{"compound": "K₂SBr₃Cl₃", "space_group": "No. 42", "method": "PBEsol+D3(BJ)", "energy of formation [eV per atom]": -1.36}
{"compound": "Co6Ga4Sn3Ge", "space_group": "C2", "method": "DFT-HSE06", "net moment [μB per atom]": 0.37}
{"compound": "LaTaGe", "space_group": "No. 129", "method": "DFT-PBEsol", "bulk modulus [GPa]": 83}
{"compound": "Hf2PdAu3", "space_group": "P4mm", "system": "(110) surface, 4.9 Å film", "method": "MACE-MPA-0 (machine-learned potential)", "surface energy [J/m²]": 1.17}
{"compound": "A15 Mo3Al", "space_group": "Pm-3n", "lab value": "a = 4.95 Å (A15)", "method": "DFT-r2SCAN", "lattice constant a [Å]": 4.949}
{"compound": "V₇W₂Mo₂(001) surface", "space_group": "No. 12", "system": "film 5.7 angstroms in thickness", "method": "DFT-HSE06", "work function [eV]": 3.80}
{"compound": "Ta2MoAlN2", "space_group": "P21/m", "method": "r2SCAN+SOC", "density of states within about 0.4 eV of the Fermi level [states/eV per atom]": 0.361}
{"compound": "HfIn₂", "system": "(010)-oriented film, ca. 14 Å thick, outermost indium exchanged for tin", "method": "DFT-r2SCAN", "work function [eV]": 3.87}
{"compound": "RhNi₃", "space_group": "No. 221", "method": "DFT-HSE06", "remark": "doubtful: it includes the strain energy of another functional's geometry", "energy of formation [eV per atom]": -0.08}
{"compound": "ZnAlNO", "space_group": "Pca21", "system": "(100) surface, 13.7 Å film", "method": "OFR2", "ionization potential [eV]": 5.41}
{"compound": "CaMgLa2", "space_group": "P4/mmm", "system": "Ta substituting for Ca, 1 in 8", "method": "AM05", "density of states within about 0.4 eV of the Fermi level [states/eV per atom]": 1.277}
{"compound": "YSc2AlC", "space_group": "P4/mmm", "system": "neutral Y vacancy, 30-atom cell", "method": "DFT-PBEsol", "density of states within about 0.4 eV of the Fermi level [states/eV per atom]": 0.608}